Calculated properties

Ga-Zn-O in the amorphous phase (Ga:Zn at. ratio 5:1), Ga atom (bonded to 4 O; 3.86 Å from the defect) at an O vacancy holding one H (charge +1; as H on metal; the missing O was bonded to 3 Ga; nearest metals Ga at 1.8 Å, Ga at 2.0 Å, Ga at 2.0 Å, Zn at 3.2 Å and Ga at 3.4 Å) / HSE06 on r²SCAN geometries (remark: such values missed their lab check; a learned potential made the glass; includes a lasting rearrangement of the glass) / C_Q (e²qQ/h) of ⁷¹Ga -13.4 MHz
melt-quenched amorphous InGaZnO4 (quench rate 3 K/ps), Ga atom (bonded to 5 O; 3.75 Å from the defect) at interstitial H (charge -1; as a hydroxyl; nearest metals Ga at 2.2 Å, In at 2.5 Å, Zn at 2.6 Å, Ga at 2.7 Å and Ga at 2.8 Å) / HSE06 on r²SCAN geometries (remark: such values missed their lab check; a learned potential made the glass; it may ionize in a larger cell; metals trap two of the electrons, and in HSE06 such forms are almost never as stable as charge +1; includes a lasting rearrangement of the glass) / C_Q (e²qQ/h) of ⁷¹Ga -16.0 MHz
amorphous phase of In-Ga-Zn-O with 2:1:2 cation stoichiometry, Ga atom (bonded to 5 O at 1.88 to 2.04 Å), defect-free, quenched sample 1 / r²SCAN (remark: such values missed their lab check; a learned potential made the glass) / C_Q (e²qQ/h) of ⁷¹Ga 13.6 MHz / EFG asymmetry parameter η 0.42
In-Ga-O in the amorphous phase (In:Ga at. ratio 1:1), Ga atom (bonded to 4 O; 3.48 Å from the defect) at an O vacancy holding two H (charge +2; as one H on metal and a hydroxyl; the missing O was bonded to 1 In and 2 Ga; nearest metals In at 2.0 Å, Ga at 2.2 Å, Ga at 2.2 Å, Ga at 3.2 Å and In at 3.3 Å) / r²SCAN (remark: such values missed their lab check; a learned potential made the glass; the structure isn't a minimum in HSE06) / C_Q (e²qQ/h) of ⁷¹Ga -18.8 MHz / EFG asymmetry parameter η 0.43
amorphous phase of In-Ga-Zn-O with 2:2:1 cation stoichiometry, Ga atom (bonded to 4 O; 2.96 Å from the defect) at interstitial H (charge +1; as a hydroxyl; nearest metals Ga at 2.5 Å, In at 2.7 Å, Ga at 2.8 Å, Zn at 2.8 Å and In at 2.9 Å) / LAK on r²SCAN geometries (remark: such values missed their lab check; a learned potential made the glass) / C_Q (e²qQ/h) of ⁷¹Ga 14.0 MHz
Ga-Zn-O in the amorphous phase (Ga:Zn at. ratio 1:1), Ga atom (bonded to 4 O at 1.80 to 1.86 Å) (the higher in coupling of 2 such), defect-free, quenched sample 1 / r²SCAN (remark: such values missed their lab check; a learned potential made the glass; the sign means little, as η is near 1) / C_Q (e²qQ/h) of ⁷¹Ga 13.8 MHz / EFG asymmetry parameter η 0.98
amorphous phase of In-Ga-Zn-O with 1:2:1 cation stoichiometry, Ga atom (bonded to 5 O at 1.89 to 2.03 Å), defect-free, quenched sample 2 / LAK on r²SCAN geometries (remark: such values missed their lab check; a learned potential made the glass) / C_Q (e²qQ/h) of ⁷¹Ga -18.6 MHz
amorphous phase of In-Ga-Zn-O with 1:4:1 cation stoichiometry, Ga atom (bonded to 4 O; 3.57 Å from the defect) at an O vacancy holding two H (charge +2; as one H on metal and a hydroxyl; the missing O was bonded to 1 In and 2 Ga; nearest metals Ga at 1.6 Å, Ga at 2.0 Å, In at 2.6 Å, Ga at 3.2 Å and Ga at 3.3 Å) / HSE06 on r²SCAN geometries (remark: such values missed their lab check; a learned potential made the glass) / C_Q (e²qQ/h) of ⁷¹Ga 14.7 MHz
am-Ga2O3, Ga atom (bonded to 5 O; 3.75 Å from the defect) at an O vacancy holding one H (charge +1; as H on metal; the missing O was bonded to 3 Ga; nearest metals Ga at 1.8 Å, Ga at 2.0 Å, Ga at 2.3 Å, Ga at 3.1 Å and Ga at 3.2 Å) / r²SCAN (remark: such values missed their lab check; a learned potential made the glass; the sign means little, as η is near 1) / C_Q (e²qQ/h) of ⁷¹Ga 19.7 MHz / EFG asymmetry parameter η 0.92
amorphous In-Ga-Zn oxide (In:Ga:Zn = 2:1:1), Ga atom (neighbours O at 1.82, 1.83, 1.85 and 1.98 Å; nearest metal In at 3.09 Å; 2.33 Å from the defect) at interstitial H (charge +1; as a hydroxyl; nearest metals Ga at 2.3 Å, Zn at 2.5 Å, In at 2.7 Å, Ga at 2.7 Å and Zn at 2.8 Å) / LAK on r²SCAN geometries (remark: such values missed their lab check; a learned potential made the glass) / C_Q (e²qQ/h) of ⁷¹Ga 25.6 MHz / EFG asymmetry parameter η 0.23
amorphous phase of In-Ga-Zn-O with 1:1:2 cation stoichiometry, Ga atom (bonded to 4 O at 1.79 to 1.87 Å), defect-free, quenched sample 1 / HSE06 on r²SCAN geometries (remark: such values missed their lab check; a learned potential made the glass) / C_Q (e²qQ/h) of ⁷¹Ga 16.3 MHz
amorphous phase of In-Ga-Zn-O with 3:1:2 cation stoichiometry, Ga atom (bonded to 5 O; 3.18 Å from the defect) at an O vacancy holding two H (charge +2; as one H on metal and a hydroxyl; the missing O was bonded to 2 In and 1 Ga; nearest metals In at 2.1 Å, In at 2.4 Å, Ga at 2.4 Å, Ga at 3.2 Å and Zn at 3.5 Å) / r²SCAN (remark: such values missed their lab check; a learned potential made the glass) / C_Q (e²qQ/h) of ⁷¹Ga -19.2 MHz / EFG asymmetry parameter η 0.80